First-principles data

* Li₂SiF₆ (space group P321, no. 150): r2SCAN bulk modulus divided by modulus of rigidity 1.71, longitudinal acoustic velocity 5.63 km/s, shear wave velocity 3.23 km/s, average speed of sound 3.58 km/s, θ_D 502 K, minimum lattice thermal conductivity κ_min 1.5 W m⁻¹ K⁻¹